DFT results

Compound & Symmetry & System & Functional & Remark & Result \\
\hline
AuHf$_2$ & - & (110)-oriented film, t ≈ 9 Å, outermost Au atoms replaced with Cu & optB88-vdW & - & vacuum work function 3.33 eV \\
ordered Ge$_{0.5}$Si$_{2.5}$N$_4$ & R-3m & neutral V$_\text{Si}$ defect (6-fold site), relative to the pure elements, supercell of 28 atoms & LDA & doubtful: it includes the strain energy of another functional's geometry & E$_f$ 9.67 eV \\
ordered AlP$_{0.25}$As$_{0.25}$Sb$_{0.5}$ & Cm & (010) slab, 8.3 Å slab & r²SCAN & - & ionization potential 5.36 eV \\
TaPO & P2$_1$/c & - & r²SCAN & - & average DOS within approximately ±0.4 eV of the Fermi level 0.289 states/eV per atom \\
ZrHf$_2$SSe$_5$ & Cm & atomically thin sheet, number of layers: 2 & r2SCAN+D3(BJ) & - & ionization potential 5.96 eV \\
NiCuAl3 & P3m1 & (11-20) surface, 8.1 Å film & LDA & doubtful: it includes the strain energy of another functional's geometry & surface energy γ 1.67 J m-2 \\
ordered In$_{0.5}$Ga$_{0.5}$AlO$_3$ & Cm & neutral H$_\text{i}$ defect, relative to the pure elements, supercell of 30 atoms & MACE-MPA-0 (machine-learned potential) & - & E$_f$ 0.15 eV \\
ordered InP$_{0.5}$Sb$_{0.5}$ & R-3m & (11-20) slab, 4.0 Å slab & PBE & - & avg. NN distance r$_{NN}$ 2.639 angstrom; film thickness t from the outermost nuclear positions 2.851 angstrom; minimum interatomic distance 2.568 angstrom \\
diamond-cubic Ge & - & - & PBE & doubtful & average DOS within approximately ±0.2 eV of the Fermi level 0.026 states/eV per atom \\
VHfO$_4$ & Cmmm & Ti$_\text{Hf}$ defect, on 1 of 4 sublattice sites & PBE & - & average DOS within approximately ±0.4 eV of the Fermi level 0.411 states/eV per atom; spin polarization near the Fermi level 98.76 %; M$_{tot}$ per cell 4 μB; highest spin moment of any atom 1.018 μB \\
In$_3$As$_2$Sb & I-4m2 & Sn$_\text{Sb}$ defect, on 1 of 5 sublattice sites & PBE & doubtful & M$_{tot}$ per cell 0.001 μB; highest spin moment of any atom 0.000 μB \\
NbMoSe4 & Pmmn & sheet, 1 layer & MACE-MPA-0 (machine-learned potential) & doubtful: it includes the strain energy of another functional's geometry & formation enthalpy -0.77 eV atom⁻¹ \\